Computed values

ωB97M-V/SMD//B3LYP-D4 with no outer waters predicts that [MoF₅(H₂O)] in water (octahedral coordination, spin doublet) has an energy of the highest occupied molecular orbital of -10.287 eV, an orbital energy of the possibly diffuse LUMO of -2.195 eV, a solvation free energy (continuum model) of -82.9 kJ mol⁻¹ and a dipole moment of 8.94 D.

r²SCAN gives the Σ87 (11 -7 2)[11-2] symmetric tilt grain boundary in bcc Mo a d_min(Mo-Mo) of 2.39 Å.

PBE0-D3(BJ)//ωB97X-D3(BJ) gives an intermediate of the gas-phase silylation RuCp2 + SiH4 → Ru(SiH3)Cp + CpH (singlet, with only the breaking Ru–C and forming Ru–Si bonds present among the reacting bonds) (remark: not checked against measurements) a ΔH(298 K) relative to separated reactants of 100.0 kJ mol⁻¹.

r2SCAN+rVV10 gives TiBr4 adsorbed on Si(100)-(2×1), with one Cl on each dimer atom (coverage 0.85 per nm², intact) (remark: not checked against measurements) an energy of adsorption, negative when adsorption is favorable of -0.35 eV.

HSE06+D3(BJ)//r2SCAN+rVV10 predicts that a single Ru adatom on α-cristobalite SiO2(101) with 4.9 Si-CH3 per nm² (before reaction with the surface) (remark: the same calculation in r2SCAN+rVV10 missed its lab check; rests on an intact structure that is metastable against reacting with the surface) has an E_bind vs. free atom (> 0 if bound) of 0.60 eV.

ωB97M-V//ωB97X-D3(BJ) predicts that cleavage of the MoF₃Cl–F bond in gas-phase MoF₄Cl (remark: not checked against measurements) has a dissociation energy at 0 K of 3.79 eV.

HSE06 on r2SCAN geometries gives an In atom (neighbours O at 2.08, 2.09, 2.23 and 2.37 Å; H at 1.73 Å; nearest metal Zn at 2.87 Å; 1.73 Å from the defect) at an O vacancy holding two H (charge 0; as two H on metals; the missing O was bonded to 1 In and 3 Zn; nearest metals Zn at 1.8 Å, In at 2.1 Å, Zn at 2.1 Å, Zn at 2.6 Å and Zn at 3.5 Å) in amorphous oxide with a metal composition of In:Ga:Zn = 1:1:2 (remark: such values missed their lab check, which had only other elements; a learned potential made the glass) a QCC C_Q for In-115 of -356 MHz and an EFG asymmetry parameter η of 0.72.

LDA gives anatase TiO2 with 1 Mg for Ti and 2 Ta for Ti in 16 formula units (lowest arrangement found, stress-free, space group P-4m2, the ideal anatase cell's axes a ≤ b, single domain at 0 K and fixed strain) (remark: the same calculation in r2SCAN+rVV10 missed its lab check) a mean static dielectric constant ε_0 of 41.2, a static dielectric constant along a of 50.3, a static relative permittivity along the b axis of 50.3 and a zero-frequency relative permittivity for E ∥ c of 23.0.

ωB97M-V//ωB97X-D3(BJ) gives gaseous WCl3(OH) (name: trichloro(hydroxo)tungsten) (remark: not checked against measurements) a vertical ionization energy of 8.21 eV, an adiabatic ionization energy (AIE) of 7.78 eV, an electron affinity at the fixed neutral geometry of 1.17 eV, an electron affinity (adiabatic) of 2.12 eV and a negative-ion vertical detachment energy of 3.05 eV.

ωB97X-D3(BJ) gives the transition state (TS) of HfI₄(g) + cyclo[CH₂SiH₂CH₂SiH₂](g) → Hf(CH₂SiH₂CH₂SiH₂I)I₃(g) (singlet path; second reactant: a molecular model of a carbosilane ring of two Si; surface modeled: a low-k organosilicate) (remark: another of the model's groups binds in the highest saddle, which may lie too low) a Si-I distance (forming bond) of 2.67 Å and a Mayer's bond order for the nascent silicon-iodine bond of 0.70.

RPBE//r2SCAN+rVV10 gives the reaction EtI → I* + C2H5* (EtI = iodoethane) on bare Ru(0001) (1.01 nm² cell) (remark: not checked against measurements) a ΔE, separated reactants → adsorbed products of -1.50 eV.

HSE06 ΔSCF on r2SCAN geometries predicts that an In atom (with a share of the trapped electrons; neighbours O at 2.13, 2.20, 2.25 and 2.26 Å; nearest metal Zn at 2.61 Å; 2.6 Å from the defect) at interstitial H (charge -1; as a hydroxyl; nearest metals Zn at 2.3 Å, Ga at 2.3 Å, In at 2.6 Å, In at 2.8 Å and In at 2.8 Å) in a-InGaZnO₄ at a low density of 4.75 g/cm³ (remark: not checked against measurements; a learned potential made the glass; it may ionize in a larger cell; metals trap two of the electrons, and in HSE06 such forms are almost never as stable as charge +1; includes a lasting rearrangement of the glass; without the cell's charged background, about 0.2 eV higher per unit of positive charge) has an indium 3d core-level binding energy minus its mean value in the film without defects of -0.83 eV.

GGA-PBEsol gives RP-structured Sr₄Ti₃O₁₀ ((001) film clamped to the lattice of SrVO3, space group Cmce, the ideal Ruddlesden-Popper cell's axes a ≤ b) (remark: the same calculation in PBEsol on the r2SCAN+rVV10 structure missed its lab check) an a-axis high-frequency permittivity ε_∞ of 5.80, an ε_∞ along b of 5.80 and an optical permittivity ε_∞ along c of 5.46.

HSE06 gives aluminum substituting for hafnium next to an oxygen-site vacancy in monoclinic HfO₂ in #14 (charge 0, spin 1/2, on the O site with 3 Hf at a mean 2.08 Å, about C1 symmetry, nucleus: Hf with 7 O at 2.05 to 2.25 Å, 3.38 Å from the atom with the most spin) a net spin within the atom's Voronoi cell of 0.007 electrons, an integrated s spin density inside the atomic PAW sphere of 0.001 electrons and an integrated d spin density inside the atomic PAW sphere of 0.006 electrons.

r2SCAN ΔSCF on r2SCAN+rVV10 geometries predicts that a surface Co atom (bonded to 9 Co, and to Cl of the adsorbate; 0.1 Å above the adsorbate-free surface's top heavy atom; one of 3 alike) beside reacted AlMe2Cl (split into CH3Al (on Co), CH3 (on Co) and Cl (on Co)) on clean Co(0001) surface (at a coverage of 1.19/nm²) (remark: its lab check passed, but had no case like this; its calibration, in a metal, may not carry over; other products may be lower; about the mean of a spin-split line) has a binding energy of the Co 2p3/2 photoemission line (zero at the Fermi level, calibrated using one measured line) of 778.27 eV.

LC-ωPBE-D3(BJ)/SMD//B3LYP-D4 predicts that Si–Si scission by H2O(l) at SiHF-Si in a Si(100) cluster model (edge site, H-terminated Si10 cage) (in neat water with 3 additional explicit waters, associative route) (remark: this method missed its lab check) has a maximum Gibbs energy rise from the reactants or any minimum to a later transition state at 25 °C of 91.5 kJ mol⁻¹ and a log10 of the Eyring rate constant per bond (s⁻¹) in pure water at 25 °C of -3.2.

HSE06 on r2SCAN geometries gives the extrinsic stacking fault on (111) in ZnSe in F-43m (repeated every 52 Å) a calculated energy gap E_g of the pristine crystal (no fault) of 2.420 eV.

harmonic transition-state theory on optB88-vdW//rev-vdW-DF2 predicts that the reaction CH2C(CH)O* → CH2C(C)O* + H* on Rh(111) (remark: the same calculation in rev-vdW-DF2 missed its lab check on barriers) has a log10 of the forward rate coefficient in s⁻¹ at 200 °C of 10.1, a log10 of the forward rate coefficient in s⁻¹ at 300 °C of 10.8, a log10 of the forward rate coefficient in s⁻¹ at 400 °C of 11.3 and a log10(k_rev/s⁻¹) at 300 °C, per site at unit coverages of 9.9.

HSE06 on r2SCAN geometries predicts that an O atom (bonded to 1 In and 3 Zn; 3.07 Å from the defect) at an O vacancy holding one H (charge -1; as H on metal; the missing O was bonded to 1 In, 1 Ga and 2 Zn; nearest metals Ga at 1.5 Å, In at 1.9 Å, Zn at 2.2 Å, In at 3.0 Å and In at 3.6 Å) in amorphous oxide with a metal composition of In:Ga:Zn = 2:1:2 (remark: such values missed their lab check; a learned potential made the glass; metals trap two of the electrons, and in HSE06 such forms are almost never as stable as charge +1) has an electric quadrupole coupling constant C_Q of the O-17 nucleus of -1.66 MHz.

r2SCAN+rVV10//rev-vdW-DF2 gives Al(CH₃)₂ClF(ads) → Al(CH₃)₂F(ads) + Cl(ads) on RhAl(110) with mixed Al/Rh termination (remark: the same calculation in rev-vdW-DF2 missed its lab check) an E_TS − E_IS, with the adsorbed reactant as initial state of 0.43 eV.

r²SCAN predicts that hydrogen at an interstitial site in 3C-SiC (3C polytype, charge +1, Cs symmetry, local vibrational mode: the highest of 2, mainly a stretch of C-H) (remark: the neighbours' giving way would lower it by roughly 2%) has a v = 0 → 1 transition wavenumber in this mode's one-dimensional anharmonic potential of 2545 1/cm, a first-overtone band position including anharmonicity of 4874 1/cm, an anharmonic fundamental wavenumber with deuterium substituted for hydrogen of 1914 1/cm, a hydrogen-to-deuterium ratio of anharmonic vibrational wavenumbers of 1.330 and a relative anharmonic shift from the harmonic wavenumber of -7.3 %.

LAK ΔSCF on r2SCAN geometries predicts that an In atom (neighbours O at 2.08, 2.11, 2.21 and 2.39 Å; H at 1.80 Å; nearest metal Ga at 3.29 Å; 1.8 Å from the defect) at interstitial H (charge -1; as H on metal; nearest metals In at 1.8 Å, In at 2.7 Å, In at 2.7 Å, In at 3.1 Å and In at 3.1 Å) in amorphous oxide with a metal composition of In:Ga:Zn = 10:1:1 (remark: not checked against measurements; a learned potential made the glass; usually not the lowest form at this charge; without the cell's charged background, about 0.2 eV higher per unit of positive charge) has an indium 3d core-level binding energy minus its mean value in the film without defects of -0.07 eV.

TASK on r2SCAN geometries predicts that chlorine-doped SnO₂ (P42/mnm) with [Cl_O] = 8.6×10²⁰ cm⁻³ (1.56% of that sublattice) (periodic neutral dopants on C_2v sites, pristine r2SCAN cell, no SOC) (remark: the same calculation in HSE06 missed its lab check; another form is close in energy, and other methods may prefer it) has an E_F − E_V of 3.654 eV, a blue shift of the absorption edge of 1.168 eV, a m*_opt (electrons) of 0.394 m_e and an unscreened free-carrier plasma energy of 1.74 eV.

HSE06 gives manganese substituting for zinc in wurtzite ZnO in #186 (charge +2, spin 3/2, about Cs symmetry, nucleus: Zn with 4 O at 1.93 to 2.04 Å, 3.33 Å from the atom with the most spin, mean of 2 alike) (remark: the isotropic part lacks core polarization) an isotropic part of the zinc-67 hyperfine coupling of 2.24 MHz and a ⁶⁷Zn anisotropic hyperfine constant b (A∥ = a + 2b) of 0.33 MHz.